Calculated properties

Calculations on Pt2RhAl (space group P4/mmm, #123) with DFT (PBEsol) yield a DOS within ~0.2 eV of E_F of 0.650 states/eV per atom, a mean magnitude of the group velocity on the Fermi surface of 4.986 10⁵ m/s, an isotropic shear modulus μ (Hill approximation) of 115.3 GPa, a Young's modulus E in the Hill approximation of 300.1 GPa, a c11 of 354.9 GPa and a c12 of 217.1 GPa. With HSEsol, we obtain for InAu2Sb (space group R-3m, #166) (+2.4% uniaxial strain along [1-100]) a DOS within ~0.2 eV of E_F of 0.373 states/eV per atom, a mean magnitude of the group velocity on the Fermi surface of 12.50 10⁵ m/s and a σ_uniaxial (tensile > 0) of -0.273 GPa. Calculations on LaIr2Al3 (space group P6/mmm, #191) with LDA (VWN) yield a DOS within ~0.2 eV of E_F of 0.607 states/eV per atom. With HSEsol+SOC, we obtain for Ta3Te (space group Pm-3n, #223) a DOS within ~0.2 eV of E_F of 0.470 states/eV per atom. Calculations on YAg4Al (space group F-43m, #216) (on the lattice of YAg4In) with DFT-LDA (remark: doubtful: the average over energy may be far from the value at the Fermi level itself, and can even change the other way) yield a DOS within ~0.2 eV of E_F of 0.182 states/eV per atom. With r2SCAN+D3(BJ)-ATM, we obtain for ScZrGe (space group P4/nmm) a DOS within ~0.2 eV of E_F of 0.595 states/eV per atom. Calculations on MgMoRuIr (space group F-43m, #216) (on the lattice of MgTaRuIr) with TPSS yield a DOS within ~0.2 eV of E_F of 1.329 states/eV per atom, a mean magnitude of the group velocity on the Fermi surface of 1.982 10⁵ m/s and a highest spin magnetic moment among all atomic sites of 0.000 μB. With DFT (PBEsol), we obtain for NiVP2 (space group P63/mmc) a DOS within ~0.2 eV of E_F of 0.523 states/eV per atom, an isotropic shear modulus μ (Hill approximation) of 102.3 GPa, a Young's modulus E in the Hill approximation of 260.6 GPa, a c11 of 283.9 GPa, a c12 of 130.0 GPa and a c13 of 140.5 GPa.